DFT results

Calculations on RuOF4_ads + BH2_ads → RuOF3_ads + BH2F_ads over Ru(0001) with RPBE//rev-vdW-DF2 (remark: this method puts whole depositions too far uphill; a bond is so stretched that an adsorbate may be little more than its pieces) yield a reaction energy (each species adsorbed separately) of -1.66 eV.